Computed values

triclinic LiMgScTeO$_6$ (P1) was studied in DFT-r2SCAN, where its density equals 4.41 g/cc, its decomposition energy (negative if stable) equals 17 meV atom⁻¹ and its cohesive energy of the solid equals 5.08 eV/atom.
Ta3Al3C (Fd-3m) was studied in DFT-r2SCAN, where its computed E$_g$ equals 0.00 eV.